First-principles data

1. Li1 Na1 O8 Ti4 (F4̄3m): GGA-PBEsol theoretical density 3.782 g/cm^3, average nearest-neighbor distance ⟨dNN⟩ 2.006 Å, unit-cell parameter a 8.498 Å, mean bond length at the Li site for 4-fold coordination 2.038 Å, mean bond length at the Na site for 4-fold coordination 2.103 Å
2. As1 C4 La4 P3 Zn8 (I4mm): GGA-PBE theoretical density 5.731 g/cm^3, average nearest-neighbor distance ⟨dNN⟩ 2.291 Å, unit-cell parameter a 7.986 Å, lattice parameter c 11.76 Å, mean bond length at the P site for 8-fold coordination 2.855 Å, mean bond length at the As site for 8-fold coordination 2.899 Å
3. C3 N1 Nb2 Ti2 (I4/mmm): GGA-PBEsol theoretical density 6.631 g/cm^3, average nearest-neighbor distance ⟨dNN⟩ 2.162 Å, unit-cell parameter a 4.363 Å, lattice parameter c 8.726 Å, mean bond length at the N site for 6-fold coordination 2.199 Å, mean bond length at the C site for 6-fold coordination 2.176 Å
4. L12 PtAu3 (Pm-3m): GGA-PBEsol theoretical density 19.88 g/cm^3, average nearest-neighbor distance ⟨dNN⟩ 2.852 Å, unit-cell parameter a 4.034 Å, mean bond length at the Pt site for 12-fold coordination 2.852 Å, mean bond length at the Au site for 12-fold coordination 2.852 Å